Simulation summary

[B2GP-PLYP-D3(BJ)//ωB97X-D3(BJ)] gas-phase dipolar dissociation e⁻ + PH(CF3) → PH⁻ + CF3⁺ + e⁻ (remark: not checked against measurements): thermochemical threshold energy at 0 K = 10.92 eV
[r2SCAN] InGaZnO4 (amorphous, low density, 5.24 g/cm³), In atom (bonded to 5 O; 2.67 Å from the defect) at interstitial H (charge -1; as a hydroxyl; nearest metals In at 2.5 Å, In at 2.7 Å, Zn at 2.8 Å, In at 2.8 Å and In at 3.1 Å) (remark: not checked against measurements; a learned potential made the glass; metals trap two of the electrons, and in HSE06 such forms are almost never as stable as charge +1; includes a lasting rearrangement of the glass; without the cell's charged background, about 0.2 eV higher per unit of positive charge; with the core hole its sign may differ): initial-state In 1s binding-energy shift (relative to its element's mean in the defect-free film) = 0.29 eV, initial-state In 1s binding-energy shift (relative to the same atom without the defect) = 0.24 eV
[PBEsol] m-ZrO2 (space group P21/c) with substitutional Sc at 12.5% of cation sites and F at 6.25% of anion sites, stress-free, one quasi-random Zr28Sc4O60F4 cell (remark: not checked against measurements): energy relative to the polar Pca21 phase = -49.9 meV per formula unit
[r2SCAN] TiSi (space group Pnma), F trapped at a vacancy of Ti, F next to 3 Ti and 3 Si, including the vacancy's formation, F taken from F2 gas, removed Ti referred to the pure element (remark: not checked against measurements): solution energy (without zero-point energy) = 1.41 eV, solution energy (with zero-point energy) = 1.43 eV
[r2SCAN] Ta (space group Im-3m), in shear on (110) along [1-11], other stresses relaxed (remark: the structure may change to another form before the highest stress): strain energy (at 12.2% shear strain) = 44.7 meV/atom, strain energy (at 14% shear strain) = 55.2 meV/atom, strain energy (at 17.5% shear strain) = 79.5 meV/atom, strain energy (at 21% shear strain) = 108.3 meV/atom, strain energy (at 22.8% shear strain) = 123.4 meV/atom, strain energy (at 24.5% shear strain) = 138.2 meV/atom
[r2SCAN+rVV10] vacancy-compensated Lu-doped HfO2 (monoclinic, P21/c) with 6.25% Lu on cation sites and 1.56% vacancies on O sites, clamped to the polar phase's (001) plane at 0% biaxial strain, in its own lowest orientation, one quasi-random Hf30Lu2O63 cell (remark: not checked against measurements): mean static permittivity (at fixed strain) = 17.0, static permittivity normal to the film (at fixed strain, with its long axis along the film's normal and its twofold axis in the film's plane) = 14.5, mean optical permittivity = 4.55, lowest principal static permittivity (at fixed strain) = 14.2, middle principal static permittivity (at fixed strain) = 18.1, highest principal static permittivity (at fixed strain) = 18.6
[LAK on r2SCAN geometries] β-Ga2O3:Si (C2/m) with [Si] = 1.6×10²¹ cm⁻³ (4.17% of the Ga sites), periodic array of neutral dopants, site beside 4 O, at the undoped r2SCAN lattice, site symmetry m, no spin-orbit coupling (remark: the same calculation in HSE06 missed its lab check): rise of the absorption edge (undoped host with as many electrons in rigid bands) = 1.350 eV, optical effective mass (undoped host with as many electrons in rigid bands) = 0.483 m_e, unscreened plasma energy (undoped host with as many electrons in rigid bands) = 2.13 eV
[harmonic transition-state theory on r2SCAN+rVV10//rev-vdW-DF2] surface reaction SiH2OC(CF3)(CHC(CF3)(O))(ads) → hfac(ads) + SiH2(ads) on Rh(211), hfac: hexafluoroacetylacetonate (remark: the same calculation in rev-vdW-DF2 missed its lab check on barriers; the slab's lower magnetic state isn't used; further bonds break past the saddle): log10 of the forward rate constant in s⁻¹ (200 °C) = 11.0, log10 of the forward rate constant in s⁻¹ (300 °C) = 11.2, log10 of the forward rate constant in s⁻¹ (400 °C) = 11.4, log10 of the backward rate constant in s⁻¹ (300 °C, per site at unit coverages) = 8.2
[HSE06+D3(BJ)//r2SCAN+rVV10] W_6/CH3–Si(111) (one CH3 on each top-layer Si atom), lowest form found, unreacted with the surface (remark: the same calculation in r2SCAN+rVV10 missed its lab check; rests on an intact structure that is metastable against reacting with the surface; the program warned about an electronic state): binding energy per atom against isolated adatoms (positive if bound) = 3.87 eV, energy to split into adsorbed clusters of 4 and 2 atoms = 7.92 eV
[binary-encounter-Bethe (BEB) theory on Hartree-Fock orbitals with an ωB97M-V threshold] gaseous Hf(MeCp)(NMe2)2, name: bis(dimethylamido)(methylcyclopentadienyl)hafnium (remark: not checked against measurements; Hartree-Fock's electronic state may differ from DFT's): total electron-impact ionization cross section at 8 eV = 0.872 Å², total electron-impact ionization cross section at 10 eV = 2.05 Å², total electron-impact ionization cross section at 12 eV = 3.77 Å², total electron-impact ionization cross section at 15 eV = 6.75 Å², total electron-impact ionization cross section at 20 eV = 13.6 Å², total electron-impact ionization cross section at 30 eV = 23.8 Å²
[PBEsol] Pca2_1 Hf0.5Zr0.5O2:La with 6.25% La on the cation sublattice and 1.56% compensating plus 3.12% uncompensated V_O on the O sublattice, stress-free, one quasi-random Hf15Zr15La2O61 cell, single domain, axis 1 the long one and 3 along the polarization as counted from fluorite (remark: not checked against measurements; the gap is narrow, which makes responses unsure): piezoelectric constant e33 = -1.62 C/m², piezoelectric constant e31 = -1.31 C/m², piezoelectric constant e32 = -1.56 C/m², piezoelectric constant e15 = -0.27 C/m², piezoelectric constant e24 = 0.60 C/m²
[r2SCAN+rVV10] bare Co(0001), tricarbonyl(trimethylenemethane)ruthenium adsorbed on a full inhibitor layer of 3-hexyne (bound by hexyne → C6H9* + ½ H2; 3.4 per nm²), 1.47 nm² cell: shortest distance from the molecule's C to an inhibitor's H = 2.70 Å, height of the precursor's Ru above the undisturbed layer's top heavy atom = 2.7 Å, net Bader charge of the adsorbed molecule = -0.02 e